MACE-MPA-0 (machine-learned potential) predicts that Y2PdAg (space group P4/mmm) has an energy of formation of -0.62 eV/atom.

r²SCAN gives Na<sub>2</sub>MnSnS<sub>4</sub> (space group I-4, #82) an energy of formation of -1.05 eV/atom.

DFT-LDA predicts that LiHgI3 (space group C2/m) has an energy of formation of -0.95 eV/atom.

r²SCAN gives RbCdPO4 (space group I-4) an energy of formation of -2.15 eV/atom.

r²SCAN gives ordered AuMg<sub>0.5</sub>Zn<sub>0.5</sub>As (space group P-4m2, #115) (remark: doubtful: it relaxed to a cell whose proportions differ from the given one's by over 8%) an energy of formation of -0.14 eV/atom.

DFT-LDA gives MgScPdNi (space group F-43m) an energy of formation of -0.59 eV/atom.

r²SCAN gives ordered BeSe<sub>0.75</sub>S<sub>0.25</sub> (space group I4mm, #107) (remark: doubtful: it includes the strain energy of another functional's geometry) an energy of formation of -0.86 eV/atom.

GGA-PBEsol predicts that ordered Mg<sub>0.5</sub>Hg<sub>0.5</sub>GeTe<sub>2</sub> (space group P2/m, #10) has an energy of formation of -0.25 eV/atom.

OFR2 gives Ti<sub>3</sub>RePt<sub>2</sub> (space group P4/mmm, #123) an energy of formation of -0.78 eV/atom.

PET-OMat-S (machine-learned potential) predicts that ordered Cd<sub>0.75</sub>Zn<sub>0.25</sub>Se (space group Amm2, #38) has an energy of formation of -0.63 eV/atom.

PET-OMat-S (machine-learned potential) gives ordered Ge<sub>0.4375</sub>Si<sub>0.5625</sub> (space group P3m1, #156) an energy of formation of 0.03 eV/atom.

GGA-PBEsol gives CsIrTe<sub>2</sub> (space group P6<sub>3</sub>/mmc, #194) an energy of formation of -0.51 eV/atom.

r2SCAN+D3(BJ) predicts that Y<sub>2</sub>Pt<sub>2</sub>In (space group Immm, #71) has an energy of formation of -1.15 eV/atom.

GGA-PBEsol gives V<sub>2</sub>NiSi<sub>2</sub> (space group P4/mbm, #127) an energy of formation of -0.51 eV/atom.

HSE gives Y<sub>3</sub>Ag<sub>2</sub>Al (space group P-3m1, #164) (remark: doubtful: it includes the strain energy of another functional's geometry) an energy of formation of -0.40 eV/atom.

r²SCAN predicts that ZnZr2N (space group R3m) has an energy of formation of -1.04 eV/atom.

DFT-LDA gives SbSBr (space group P3m1) (remark: doubtful: it includes the strain energy of another functional's geometry) an energy of formation of -0.57 eV/atom.

r²SCAN predicts that CuPt2NiAl4 (space group Cmmm) has an energy of formation of -0.73 eV/atom.

r²SCAN predicts that Hf<sub>3</sub>PdAg<sub>2</sub> (space group P4/mmm, #123) has an energy of formation of -0.11 eV/atom.

mBEEF gives LiMoOsIn (space group F-43m) an energy of formation of -0.03 eV/atom.

SevenNet-l3i5 (machine-learned potential) predicts that ordered Mo<sub>0.375</sub>W<sub>0.625</sub> (space group C2, #5) has an energy of formation of -0.03 eV/atom.

r²SCAN gives WMoRu2 (space group Pmmm) an energy of formation of 0.08 eV/atom.

GGA-PBEsol gives Mg3CdHg2Se6 (space group C2/m) an energy of formation of -0.64 eV/atom.

HSE gives ordered In<sub>0.25</sub>Ga<sub>0.75</sub>P<sub>0.5</sub>As<sub>0.5</sub> (space group Pm, #6) an energy of formation of -0.41 eV/atom.